First-principles data

Formula, Space group, Method, Remark, Net moment [μB/atom]
BaIr₂In₅, "Immm, no. 71", r2SCAN meta-GGA, -, 0.00
Sc₂PtGe, "P2₁/m, no. 11", r2SCAN meta-GGA, -, 0.00
MgSi₁₆O₃₂, "P2/m, no. 10", r2SCAN meta-GGA, -, 0.00
Ba2MgGe2O7, P-421m, HSE06 hybrid DFT, -, 0.00
3R-TaS₂, -, vdW-DF-cx, -, 0.00
Ho₃GaS₆, "Cmc2₁, no. 36", r2SCAN+rVV10, 4f moments left out, 0.00
LaMnSbO₆, "P312, no. 149", r2SCAN meta-GGA, -, 0.00
Ti₄MoCo₃, "P4/mmm, no. 123", r2SCAN meta-GGA, -, 0.17
Li₃N, "P6₃/mmc, no. 194", HSE06+D3, -, 0.00
ordered GeTe₀.₅Se₀.₅, "Pm, no. 6", HSEsol, -, 0.00
Ti2CrB2, P4/mbm, DFT (PBEsol), -, 0.00
Ge₂Se₃, "R3̄m, no. 166", rev-vdW-DF2, -, 0.00
Cs₆RbS, "C2/c, no. 15", r2SCAN meta-GGA, -, 0.00
MnVO₄, "Pnma, no. 62", r2SCAN+U, -, 0.00
Pd₈GeTe₂, "R3c, no. 161", r2SCAN meta-GGA, -, 0.00
Nd₂PbO, "I4̄2d, no. 122", HSE06 hybrid DFT, 4f moments left out, 0.00
CaCe₂ThN₄, "I4/mmm, no. 139", r2SCAN meta-GGA, the magnetic order is undecided, 0.21
Ti₄O, "Pmmm, no. 47", r2SCAN meta-GGA, -, 0.00
Be(OH)2, P212121, r2SCAN meta-GGA, -, 0.00
Os2Ge3, P-4c2, r2SCAN meta-GGA, -, 0.00
ScHfNb₂C₄, "R3m, no. 160", r2SCAN meta-GGA, -, 0.00
VCr, "Pm3̄m, no. 221", revTPSS, -, 0.00
YPtGa₃, "I4mm, no. 107", r2SCAN meta-GGA, -, 0.00
ordered In₀.₇₅Al₀.₂₅As, "P4̄3m, no. 215", HSE06 hybrid DFT, -, 0.00
KSi6O2N7, Cm, HSE06 hybrid DFT, -, 0.00
La4Cu3Sb8, I-42m, r2SCAN meta-GGA, -, 0.00
Cu₅Sn₂Te₇, "C2, no. 5", r2SCAN+rVV10, -, 0.00
La₃CuO₆, "P2/m, no. 10", r2SCAN+U, -, 0.00
Sc₃Ni₄Ge₄, "Immm, no. 71", r2SCAN+rVV10, -, 0.00
Hf₂MoIr, "Fm3̄m, no. 225", r2SCAN meta-GGA, the magnetic order is undecided, 0.05
LaP₃O₉, "C222₁, no. 20", HSE06 hybrid DFT, -, 0.00
CsGaP, "Immm, no. 71", HSE06 hybrid DFT, -, 0.00